Computed values

Q: What does r2SCAN+U give for BaSm2CoO5 (Imm2) (remark: 4f moments left out)?
A: The largest atomic moment is 2.46 μB, the magnetisation is 0.00 T and the lead of parallel spins over the best other order is -53 meV per magnetic atom.

Q: What does the Bethe-Salpeter equation for an X-ray absorption spectrum (on r2SCAN's bands) give for zircon-type scandium(III) phosphate?
A: The cross-section at the first peak of the O K edge by the Bethe-Salpeter equation is 1.15 Mb.

Task: estimate the phonons alone in r2SCAN, at 300 K result for C40 niobium digermanide.
Answer: mean free path of electrons at 300 K in r2SCAN, with any correction for spin-orbit coupling 4.0 nm and phonon-limited resistivity at 300 K in r2SCAN, with any correction for spin-orbit coupling 57.15 μΩ cm

Q: What does TASK give for Mg4Se3S (R3m, #160)?
A: The theoretical excess of the least direct gap over the band gap in TASK is 0.04 eV.

Task: estimate the HSE06 hybrid DFT result for Ca3In2O6 (calcium indium oxide) (Pmc2_1, #26).
Answer: theoretical least direct gap 3.81 eV

Task: estimate the r2SCAN with independent particles and HSE06's gap, where absorption reaches 1 per μm result for trizinc diarsenate (P2_1/c, #14) (gap: HSE06, wavelength: 589, thickness: 500) (remark: by direct transitions alone, 0.72 eV above the indirect gap).
Answer: photon energy at which absorption reaches 1 per μm 5.14 eV

Task: estimate the r2SCAN+rVV10 result for Bi5Nb3O15 (bismuth niobium oxide) (Pnc2, #30).
Answer: net magnetic moment 0.00 μB/atom

Q: What does Boltzmann equation in PET-OMat, on a structure that the potential relaxed and DFT didn't give for AgCuO2 (C2/m) (temperature: 300)?
A: The share of the lattice thermal conductivity that is tunnelling between modes at 300 K by the Boltzmann equation in a learned potential is 0.48 %, the share of the heat-carrying phonons' scattering that is by four-phonon collisions at 300 K by the Boltzmann equation in a learned potential is 15.8 %, the free path beyond which half of the heat is carried at 300 K by the Boltzmann equation in a learned potential is 32.1 nm, the lattice thermal conductivity along a at 300 K by the Boltzmann equation in a learned potential is 2.04 W/(m K), the lattice thermal conductivity along b at 300 K by the Boltzmann equation in a learned potential is 44.14 W/(m K) and the lattice thermal conductivity along c at 300 K by the Boltzmann equation in a learned potential is 17.01 W/(m K).